Calculated properties

1. CoMoWTi (Imm2), +1% uniaxial strain along [010]: EAM (force field) volume per atom 15.4 A^3/atom